First-principles data

formula; symmetry; theory; formation energy [eV atom⁻¹]
NiRu4Ir7; P-1; r2SCAN meta-GGA; -0.01
CaZr2S4; Cmcm; r2SCAN meta-GGA; -1.97
Ba8Ag2Zn; C2/m; r2SCAN meta-GGA; -0.09
Zr6FeAl2H10; P-62c; r2SCAN meta-GGA; -0.47
La8PdAg2; C2/m; r2SCAN meta-GGA; -0.24
La2SnO5; Pbam; r2SCAN meta-GGA; -3.00
Ag2PtF6; P42/mnm; r2SCAN meta-GGA; -1.45
Sr10Al2ClF25; Fd-3m; r2SCAN meta-GGA; -4.13
Rb5VO4F2; Amm2; r2SCAN meta-GGA; -2.48
La12Rh6Bi; Im-3; r2SCAN meta-GGA; -0.69
Na2AsI5; Cm; r2SCAN+rVV10; -0.74
C13H16N4PtS4; P-1; r2SCAN+rVV10; -0.02
Ti4Mn5Al; P4/mmm; r2SCAN meta-GGA; -0.17
C6H6NBr; P21/m; r2SCAN+rVV10; -0.02
K2Pu3O8(SeO3)2; P-1; r2SCAN meta-GGA; -2.19
CeCuSi; P63/mmc; r2SCAN meta-GGA; -0.64
C12H18Dy2N2NiO20; P-1; r2SCAN+U+rVV10; -1.18
Mg15Cu; P-6m2; r2SCAN meta-GGA; 0.02
Pt8As; I4/mmm; r2SCAN meta-GGA; -0.01
LaEuZr2O7; Imma; r2SCAN meta-GGA; -3.65
Ca2Pt6SnB; R-3m; r2SCAN meta-GGA; -0.77
Ti3VC2P2; P3m1; r2SCAN meta-GGA; -1.05
BaAg2Al6; P4/mmm; r2SCAN meta-GGA; -0.12
V2S3; P-1; r2SCAN meta-GGA; -1.22
Li2InGaS4; I-4; r2SCAN meta-GGA; -1.16
La2TaPt4Ge3; P-4m2; r2SCAN meta-GGA; -0.95
CePrO2Te; I4mm; r2SCAN meta-GGA; -3.18
Sr2PtBr8; C2/m; r2SCAN+rVV10; -1.41
Nb2VSb; Ama2; r2SCAN meta-GGA; -0.29
Bi2CdNpO8; Cmmm; r2SCAN meta-GGA; -1.73
Ra2CuO2Br; R-3m; r2SCAN+rVV10; -2.16
CsPuO2; R-3m; r2SCAN meta-GGA; -2.64